Calculated properties

- NbWMo2Se8 (P-6m2), -0.75% uniaxial strain along [1-100]: r2SCAN+rVV10 V/N 21.0 A^3/atom
- NbInBa4O8 (C2/m), external pressure of 12 GPa: PBE (remark: doubtful) average electron effective mass 2.18 mₑ